Computed values

With r²SCAN+rVV10, we obtain for a Si atom (bonded to 3 H and Si, and to O and Hf of the surface) of intact adsorbed Si2H6 on bare monoclinic HfO2(001) (coverage 0.95 per nm²) (remark: the surface is metastable, as it has a lower form; at best metastable, as a reacted form is lower; a bond of the surface opens) a shortest bond length Si-H of 1.55 Å, a longest bond length Si-H of 1.70 Å, a bond length Si-Si of 2.33 Å, a bond length Si-O (to the surface) of 1.70 Å, a bond length Si-Hf (to the surface) of 2.94 Å and a height above the adsorbate-free surface's top heavy atom of 0.8 Å. With r²SCAN+rVV10, we obtain for a Si atom (bonded to 2 H and 2 N) of intact adsorbed SiH2(NEt2)2 on a-Al2O3 functionalized with OH at 7.2 groups/nm² (adsorbed at an areal density of 0.45/nm²) (remark: one small patch, and a learned potential made the glass; the surface is metastable, as it has a lower form) a shortest bond length Si-H of 1.47 Å, a longest bond length Si-H of 1.48 Å, a shortest bond length Si-N of 1.71 Å, a longest bond length Si-N of 1.82 Å and a height above the adsorbate-free surface's top heavy atom of 0.2 Å.